Formula; Symmetry; Case; Theory; Calculated energy band gap [eV]; lab value
rock-salt PbTe; Fm-3m; -; hybrid DFT (HSE06); 1.09; band gap 0.31 eV (rock salt, 300 K)
tetragonal ordered Zr0.5Ti0.5PdSn; P-4m2; at 6 GPa; GW (G0W0 from PBE); 0.62; -